At the DFT (LDA) level, a neutral Sb vacancy (next to 3 Al and 1 Ga) in GaAl4Sb5 (Cm) (50-atom cell, from the pure elements) (remark: doubtful: it includes the strain energy of another functional's geometry) shows a formation energy E_f of 3.91 eV.

At the DFT (PBE) level, the P_S defect (site 2 of 8) in triclinic Mo1 S8 Ta2 W1 (P1) (1 in every 16 substituted) shows a near-Fermi-level density of states (DOS, window half-width ≈ 0.4 eV) of 0.465 states/eV per atom.

At the RPBE level, a (10-10)-oriented surface of 3R-copper indium oxide (4.8 Å thin film) (remark: doubtful: it includes the strain energy of another functional's geometry) shows an E_surf of 1.11 J m⁻².

According to LAK, a (100)-oriented surface of tetragonal Hf1 Se4 Zr1 (I-4m2) (10.5 Å thin film) has an E_vac − E_VBM of 6.03 eV.

According to hybrid DFT (HSE06), a (010)-oriented slab of In1 N6 Sc2 Y3 (approximately 7 Å in thickness, {110}-oriented with respect to the parent tetragonal axes) has an E_vac − E_VBM of 3.94 eV.

At the AM05 level, a (100)-oriented surface of tetragonal P2 Ru2 Y1 (I4/mmm) (4.0 Å thin film) shows a near-Fermi-level density of states (DOS, window half-width ≈ 0.2 eV) of 0.773 states/eV per atom.

At the DFT (r2SCAN) level, the Zn_Co defect in L11 CoPt (R-3m) (x_Zn = 25%) shows a near-Fermi-level density of states (DOS, window half-width ≈ 0.4 eV) of 0.846 states/eV per atom, a spin polarisation of the electronic states near the Fermi level of -58.57 %, a M_tot per cell of 6.561 μB and a maximum spin magnetic moment on a single atom of 2.067 μB.

According to PET-OMat-S (machine-learned potential), a (010)-oriented surface of orthorhombic Ge1 Sc2 Se2 Te2 (Imm2) (5.7 Å thin film) has an E_surf of 0.13 J m⁻².

At the optB88-vdW level, the (100) surface of Sc4AlN5 (C2/m) (9.0 Å film) shows a work function of 3.10 eV.

According to DFT (PBEsol), a (110)-oriented surface of tetragonal Hf1 N2 Zr1 (P4/mmm) (9.1 Å thin film) has a work function of 2.22 eV.

At the DFT (PBE) level, a (11-20)-oriented surface of trigonal Ga1 Ge2 V1 (P3m1) (8.2 Å thin film) (remark: doubtful: it includes the strain energy of another functional's geometry) shows an E_surf of 0.29 J m⁻².

At the DFT (LDA) level, the neutral Zr_i defect in rhombohedral S1 Te2 Zr3 (R32) (24-atom supercell, referenced to the pure elements) (remark: doubtful: it includes the strain energy of another functional's geometry) shows a formation energy E_f of 2.83 eV.